| formula | symmetry | case | method | remark | computed bandgap energy [eV] |
|---|---|---|---|---|---|
| Ga1 N6 Sc1 Y4 | C2/m, no. 12 | - | PBE0 | - | 2.29 |
| Al5 Rh2 Ta1 | Cm, no. 8 | - | PBEsol | - | 0.00 |
| Nb2 S4 Se2 W1 | P-6m2, no. 187 | - | rev-vdW-DF2 | - | 0.00 |
| LuPt2Al2 | P4/nmm | +1% uniaxial strain along [110] | PBEsol | - | 0.00 |
| Mo1 Nb1 Se6 W1 | P3m1, no. 156 | - | rev-vdW-DF2 | - | 0.00 |
| PbSn2Te3 | Immm | - | HSE06 | - | 0.46 |
| potassium manganese trifluoride | I4/mcm, no. 140 | -1.5% uniaxial strain along [001] | HSE06 | not the ground state | 3.79 |
| C14H8S2 | P21/c, no. 14 | at 4 GPa | SCC-DFTB+LJ (tight binding) | - | 2.56 |
| Cu3 Mo5 Ni2 | Cm, no. 8 | at 10 GPa | PBEsol | - | 0.00 |
| Cd5 Cu1 | P4/mmm, no. 123 | - | HSE06 | - | 0.00 |
| Cd1 Mn1 P1 Sr1 | P4/nmm, no. 129 | on the lattice of SrMnZnP | r²SCAN | - | 0.00 |
| O6 Pb1 Sr2 Zr1 | C2/m, no. 12 | - | TPSS | - | 2.57 |
| Si1 W2 | P-31m, no. 162 | +2% biaxial strain in the (0001) plane | HSE06 | - | 0.00 |
| HgZn5Se2Te4 | P3m1 | - | HSE06 | - | 0.76 |
| Ag1 Ge2 Pd1 Pt4 | Cm, no. 8 | - | HSE12s+SOC | - | 0.00 |
| C4 N4 Pd1 Zn1 | P42/mcm, no. 132 | at 3 GPa | PBEsol | - | 3.86 |